First-principles data

Cr5Pb in Cmmm was studied in DFT-r2SCAN (remark: doubtful: it relaxed to a cell whose proportions differ from the given one's by over 8%), where its ΔH$_f$ equals 0.3 eV per atom. Within DFT-PBEsol, rhombohedral ordered Mg$_{0.2}$Cd$_{0.8}$S$_{0.4}$Te$_{0.6}$ in R3m is found to have a ΔH$_f$ of -0.5 eV per atom. orthorhombic BeHg$_2$ZnTe$_4$ in Pmm2 was studied in r2SCAN+rVV10+SOC, where its ΔH$_f$ equals -0.3 eV per atom. Within DFT-r2SCAN, AgHgPTe4 in Pc is found to have a ΔH$_f$ of 0.0 eV per atom.